DFT results

Q: What does r2SCAN meta-GGA give for amorphous Nb2O5 with one added Rh atom (total cell charge +1, mean over cells of the lowest-energy site) (remark: a learned potential made the glass)?
A: The Bader charge of Rh is 0.76 e and the net magnetic moment (spin) is 0.0 Bohr magnetons.

Task: estimate the r2SCAN meta-GGA result for phosphorus substituted on a Si site at the CSL interface between C54-type TiSi2(001) and N-terminated TiN(111) (solute coverage of one atom per 1.38 nm², surface unit cells matched 7:19, relative rotation 4.2°, -3.1% and -3.6% strain on TiN, a < b < c setting) (remark: not checked against measurements; an idealized interface, with no sites tried inside the TiN; may depend strongly on the coverage; the host has moments that may be an artifact; the conductor would break within itself first; the fracture surfaces are metastable).
Answer: E_seg^FS, substitutional solute from bulk TiSi2 to the TiSi2 fracture surface (negative = bound) -1.20 eV

Task: estimate the r2SCAN+rVV10//rev-vdW-DF2 result for the reaction CH4* → CH3* + H* on Rh(100) (remark: the same calculation in rev-vdW-DF2 missed its lab check).
Answer: barrier height from the adsorbed reactant to the transition state 0.42 eV and transition-state level on the energy profile, with the gas-phase reactant as zero 0.20 eV

Q: What does PBEsol on r2SCAN geometries give for Pd substituting for Ta at the unstable stacking fault for 1/2[1-11] slip on (110) in tantalum in Im-3m (remark: not checked against measurements)?
A: The E_seg at the site nearest the fault plane, negative for binding is 0.128 eV and the E_seg at the most stable site near the fault, negative for binding is 0.033 eV.

Q: What does harmonic transition-state theory on rev-vdW-DF2 give for the reaction AlH(CH3)2Cl* → AlH(CH3)2* + Cl* on Al-terminated Ni2Al3(10-11) (remark: this method missed its lab check on barriers; an earlier saddle may be higher)?
A: The log₁₀ of the forward rate constant k_f (s⁻¹) at 200 °C is 11.3, the log₁₀ of the forward rate constant k_f (s⁻¹) at 300 °C is 11.5, the log₁₀ of the forward rate constant k_f (s⁻¹) at 400 °C is 11.6 and the log10 of the site-normalized backward rate constant in s⁻¹ at unit coverages, 300 °C is 9.7.

Task: estimate the rev-vdW-DF2 result for the reaction C6H6* → cyclo[CCHCHCHCHCH]* + H* on Si/Ti-terminated C54-TiSi2(131) (axes a < b < c) (remark: not checked against measurements).
Answer: reaction energy for separately adsorbed reactants and products 0.11 eV

Q: What does r2SCAN+rVV10 give for a bilayer of GaSe-type Ga2SSe (Se-Ga-Ga-S from the bottom) on GaSe in AbbA BaaB stacking (anion positions in capital letters, lowest plane first, strained to remove the lattice mismatch) (remark: not checked against measurements)?
A: The van der Waals gap (distance between facing atomic planes) is 3.346 Å, the electrostatic potential offset between vacuum plateaus (top minus bottom) is -220.6 mV, the interlayer C-mode frequency (rigid-layer approximation) is 13.0 cm-1, the layer-breathing mode (LBM) frequency for rigid layers is 25.7 cm-1 and the net electron gain of the top layer from the bottom layer is 0.04 ×10¹² cm⁻².

Q: What does GGA-PBEsol give for polar Pca2₁ Hf0.25Zr0.75O2 containing Sc on 6.25% of cation sites together with compensating O-site vacancies on 1.56% of O sites (stress-free cell, one SQS of composition Zr23Hf7Sc2O63, uniform +P to -P reversal, polar ↔ spacer layers) (remark: the same calculation in r2SCAN+rVV10 missed its lab check; real films switch at far lower fields)?
A: The forward intrinsic coercive field (maximum-slope estimate from the switching path) is 9.7 MV/cm and the intrinsic coercive field for backward switching, from the steepest slope of the energy path is 8.6 MV/cm.

Task: estimate the HSE06 on r2SCAN geometries result for an O atom (bonded to 2 Ga and 1 Zn; 2.85 Å from the defect) at an O vacancy (charge +2; the missing O was bonded to 1 Ga and 2 Zn; nearest metals Zn at 2.3 Å, Zn at 2.4 Å, Zn at 2.9 Å, Ga at 3.0 Å and Ga at 3.1 Å) in amorphous In-Ga-Zn oxide (In:Ga:Zn = 1:3:6) (remark: such values missed their lab check; a learned potential made the glass; includes a lasting rearrangement of the glass).
Answer: nuclear quadrupole coupling constant C_Q of ¹⁷O 4.43 MHz

Task: estimate the HSE06-D3(BJ)//r2SCAN+rVV10 result for the ligand transfer F* + AlCl3 → Cl* + AlFCl2, which hands Cl to a top Mg atom (originally bonded to 5 F) on MgF2(110) (1.58 nm² cell) (remark: not checked against measurements; the ligand ends on another atom).
Answer: energy change from the most tightly bound state found to the separated products 2.77 eV

Task: estimate the r2SCAN meta-GGA result for an O atom (bonded to 2 In and 1 Zn; 2.88 Å from the defect) at an O vacancy (charge 0; the missing O was bonded to 2 In and 1 Zn; nearest metals In at 1.2 Å, In at 2.1 Å, Zn at 2.2 Å, Zn at 3.1 Å and In at 3.4 Å) in amorphous In-Zn mixed oxide with a molar In-to-Zn ratio of 5:1 (remark: not checked against measurements; a learned potential made the glass; with the core hole its sign may differ).
Answer: O 1s binding energy shift in the initial-state approximation, relative to the O mean in the pristine film -0.12 eV and ΔE_B(O 1s, initial state) with respect to the same site in the defect-free cell 0.07 eV

Task: estimate the HSE06 on r2SCAN geometries result for Sc_Ga at a c-type screw threading dislocation in gallium nitride in P63mc (Burgers vector b = [0001], ξ ∥ [0001], most stable core structure found, defect spacing of 10.4 Å along the dislocation line) (remark: the same calculation in r2SCAN missed its lab check in Si).
Answer: segregation energy to the dislocation for charge state 0, sign chosen so that positive means attraction 0.89 eV

Q: What does GGA-PBEsol give for the fcc Ir Σ7(321)[-111] symmetric tilt GB with O solute (with 1.21 solute atoms per square nanometre) (remark: the same calculation in r2SCAN missed its lab check)?
A: The segregation energy at the most favorable segregation site, referenced to the lowest-energy bulk Ir site (negative means segregation is favorable) is -1.32 eV.

Task: estimate the PBE0-D3(BJ) on r2SCAN+rVV10 geometries result for one N2 molecule in CaMgSi2O6 in non-crystalline form (remark: not checked against measurements; a learned potential made the glass; in some cells a lower path may be missing).
Answer: median E_a for permeation (highest transition state on the easiest route through the glass vs. the free gas, n = 5 cells) 2.02 eV and energy barrier for diffusion along the easiest path through the glass (highest point minus lowest-energy site, median of 5 supercells) 2.13 eV

Task: estimate the ωB97X-D3(BJ) result for the gas-phase oxidative addition Ir(CH2CHCH2)(CO)3 + H2 → IrH2(CH2CHCH2)(CO)3.
Answer: S(products) − S(reactants) at 298 K and 1 bar -101.9 J/(mol K) and change in zero-point energy on reaction 18.0 kJ mol⁻¹

Task: estimate the r2SCAN-D4/SMD//B3LYP-D4 result for the aqueous cleavage of the Si-O bond of Si(CH2Cl)(CH3)2-OSiH3 (a cluster model of a silylated oxide or low-k film) by H3PO4 (3 further explicit waters, etchant at 1 mol/L, direct path with no adduct) (remark: this method missed its lab check; the change with temperature is unreliable).
Answer: log10(k_Eyring/s⁻¹) per bond at 80 °C with 1 mol/L etchant -3.8 and log10(k_Eyring/s⁻¹) per bond at 160 °C with 1 mol/L etchant -2.6